DFT results

We ran r2SCAN+rVV10 with HSE06 band edges on a vertical MoₓW₁₋ₓSe₂ (x = 0.25)/InSe heterostructure of monolayers and found that its ΔEc (Mo₀.₂₅W₀.₇₅Se₂ relative to InSe) is 0.438 eV.
When In₂O₃ (110) (Ia3̄) with a Ta (110) (Im3̄m) overlayer is calculated with r2SCAN+rVV10 (remark: this method failed a lab check: work of separation), the work of separation is 3.91 J m⁻².
When Ca₄Sb₂O (001) (I4/mmm) with an Ag (100) (Fm3̄m) overlayer is calculated with r2SCAN+rVV10 (remark: this method failed a lab check: work of separation), the work of separation is 1.07 J m⁻².
We ran r2SCAN+rVV10 on a VTe₂ contact to PdS₂ monolayer and found that its unrelaxed work of separation W_sep is 0.292 J m⁻², its interface distance d is 3.30 Å, its work function Φ of the contact is 4.80 eV and its vacuum level (VL) shift due to the added sheet is 0.111 eV.
We ran r2SCAN+rVV10 with HSE06 band edges on an InSe (0001) (P6̄m2)/TiS₂ (0001) (P3̄m1) junction and found that its ΔEv (InSe relative to TiS₂) is 0.284 eV and its ΔEc (InSe relative to TiS₂) is 0.771 eV.
We ran r2SCAN+rVV10 with HSE06 band edges on P3m1 CuScS2(11-20) on P63mc CdS(10-10) and found that its ΔEv (CuScS₂ relative to CdS) is 0.857 eV and its ΔEc (CuScS₂ relative to CdS) is 0.515 eV.
We ran r2SCAN+rVV10 on RbTmO₂ (0001) (R3̄m) with an YSi₂ (001) (I4₁/amd) overlayer (remark: this method failed a lab check: work of separation) and found that its work of separation is 0.380 J m⁻².
When Ar (100) (Fm3̄m) with a Rb₂PtS₂ (001) (Immm) overlayer is calculated with r2SCAN+rVV10, the work of separation is 0.134 J m⁻², the minimum atom–atom distance between film and substrate is 3.55 Å and the interface dipole potential step ΔV is -0.0366 eV.
We ran DFT (r2SCAN) on WSr₃O₆ (No. 14) and found that its atomic volume is 14.8 Å^3/atom.
We ran r2SCAN+rVV10 on F-43m CuCl(110) on I-42d CuInS2(110) and found that its work of separation is 0.826 J m⁻², its minimum atom–atom distance between film and substrate is 2.19 Å and its interface dipole potential step ΔV is 0.0515 eV.
When CuHfGeAs (No. 129) is calculated with DFT (r2SCAN), the B0 is 130 GPa.
We ran HSE06 + SOC on the HgₓZn₁₋ₓS (x = 0.125)/ZnₓMg₁₋ₓS (x = 0.875) interface on Zn₀.₈₇₅Mg₀.₁₂₅S(001) and found that its ΔEc (Zn₀.₈₇₅Mg₀.₁₂₅S relative to Hg₀.₁₂₅Zn₀.₈₇₅S) is 0.431 eV, its ΔEv (Hg₀.₁₂₅Zn₀.₈₇₅S relative to Zn₀.₈₇₅Mg₀.₁₂₅S) is 0.270 eV, its calculated band gap Eg of Hg₀.₁₂₅Zn₀.₈₇₅S is 2.77 eV and its calculated band gap Eg of Zn₀.₈₇₅Mg₀.₁₂₅S is 3.47 eV.
When a CaI₂ (0001) (P3̄m1)/BaAgP (112̄0) (P6₃/mmc) junction, lattice match 2 is calculated with r2SCAN+rVV10 with HSE06 band edges, the ΔEv (CaI₂ relative to BaAgP) is -3.55 eV and the ΔEc (CaI₂ relative to BaAgP) is -0.00999 eV.
We ran DFT (r2SCAN) on AlNb₅ (No. 65) and found that its formation energy per atom is -0.13 eV/atom.
We ran DFT (r2SCAN) on a-SiO₂/LuO_x/a-HfO₂ (remark: a learned potential made the glass) and found that its added thickness is 2.47 Å and its formation energy E_f per cation (crystalline oxide reference) is 0.138 eV.
We ran r2SCAN+rVV10 on BiAlO₃ (112̄0) (R3c) with an Au (111) (Fm3̄m) overlayer and found that its minimum atom–atom distance between film and substrate is 2.26 Å.
We ran r2SCAN+rVV10 with HSE06 band edges on an AlAs (100) (F4̄3m)/Te (101̄0) (P3₁21) junction and found that its ΔEv (AlAs relative to Te) is -0.927 eV and its ΔEc (AlAs relative to Te) is 0.641 eV.
We ran r2SCAN+rVV10 on P-43m Cu3VS4(110) on I-42d CuInS2(110) and found that its work of separation is 0.793 J m⁻², its minimum atom–atom distance between film and substrate is 2.17 Å and its interface dipole potential step ΔV is -0.327 eV.
When a Sr₃BiN (110) (Pm3̄m)/Ba₃GeO (010) (Pnma) junction is calculated with r2SCAN+rVV10 with HSE06 band edges, the ΔEv (Sr₃BiN relative to Ba₃GeO) is 0.00174 eV and the ΔEc (Sr₃BiN relative to Ba₃GeO) is 0.146 eV.
We ran r2SCAN+rVV10 on 6H SiC (101̄0) with a Pt₂Si (100) (I4/mmm) overlayer and found that its minimum atom–atom distance between film and substrate is 1.91 Å.
When Ge₂Sb₂Te₅ (0001) (P3̄m1) with a PtSe₂ (0001) (P3̄m1) overlayer is calculated with r2SCAN+rVV10 (remark: this method failed a lab check: work of separation), the work of separation is 0.279 J m⁻².
When a W₅Si₃ (110) (I4/mcm)/Bi₂Al₄O₉ (010) (Pbam) stack is calculated with r2SCAN+rVV10 with HSE06 band edges (remark: this method failed a lab check: a barrier's change between two metals on one substrate), the n-type barrier height is 1.55 eV and the p-type barrier height is 2.31 eV.
When Fm-3m ZrC(100) on Pn-3m Ag2O(100) is calculated with r2SCAN+rVV10, the minimum atom–atom distance between film and substrate is 2.08 Å.
When the (105) surface of Pr2InH2 (I4/mmm) is calculated with DFT (r2SCAN), the surface energy σ is 1.13 J m⁻².
When the In₀.₀₆₂₅Al₀.₉₃₇₅As₀.₃₁₂₅P₀.₆₈₇₅/In₀.₁₈₇₅Al₀.₀₆₂₅Ga₀.₇₅P interface on GaAs(001) is calculated with HSE06 + SOC, the ΔEc (In₀.₁₈₇₅Al₀.₀₆₂₅Ga₀.₇₅P relative to In₀.₀₆₂₅Al₀.₉₃₇₅As₀.₃₁₂₅P₀.₆₈₇₅) is 0.306 eV, the ΔEv (In₀.₀₆₂₅Al₀.₉₃₇₅As₀.₃₁₂₅P₀.₆₈₇₅ relative to In₀.₁₈₇₅Al₀.₀₆₂₅Ga₀.₇₅P) is -0.357 eV, the calculated band gap Eg of In₀.₀₆₂₅Al₀.₉₃₇₅As₀.₃₁₂₅P₀.₆₈₇₅ is 1.92 eV and the calculated band gap Eg of In₀.₁₈₇₅Al₀.₀₆₂₅Ga₀.₇₅P is 1.86 eV.
We ran r2SCAN+rVV10 on Ba₂ZnAs₂ (010) (Ibam) with a Pd (110) (Fm3̄m) overlayer and found that its minimum atom–atom distance between film and substrate is 2.45 Å and its interface dipole potential step ΔV is 2.76 eV.
When ZnGa₂S₄ (100) (I4̄) with a GaN (112̄0) (P6₃mc) overlayer is calculated with r2SCAN+rVV10, the work of separation is 0.420 J m⁻², the minimum atom–atom distance between film and substrate is 2.43 Å and the interface dipole potential step ΔV is 0.801 eV.
We ran r2SCAN+rVV10 on TlAsS₂ (001) (P2₁/c) with an InTe (110) (Fm3̄m) overlayer (remark: this method failed a lab check: work of separation) and found that its work of separation is 0.319 J m⁻².
We ran r2SCAN+rVV10 with HSE06 band edges on a KF (100) (Fm3̄m)/LaN (100) (Fm3̄m) junction and found that its ΔEv (KF relative to LaN) is -5.68 eV and its ΔEc (KF relative to LaN) is 2.08 eV.
We ran r2SCAN+rVV10 on ZrCoBi (110) (F4̄3m) with a TmNiSb (110) (F4̄3m) overlayer and found that its work of separation is 3.50 J m⁻², its minimum atom–atom distance between film and substrate is 2.60 Å and its interface dipole potential step ΔV is -0.0688 eV.
When TiC (100) (Fm3̄m) with a Nb₃Se₄ (112̄0) (P6₃/m) overlayer is calculated with r2SCAN+rVV10, the work of separation is 0.927 J m⁻², the minimum atom–atom distance between film and substrate is 1.92 Å and the contact potential difference (CPD) is 0.182 eV.
When BaSnO₃ (110) (Pm3̄m) with a CsS (101) (Immm) overlayer is calculated with r2SCAN+rVV10, the work of separation is 0.714 J m⁻², the minimum atom–atom distance between film and substrate is 2.71 Å and the interface dipole potential step ΔV is -3.24 eV.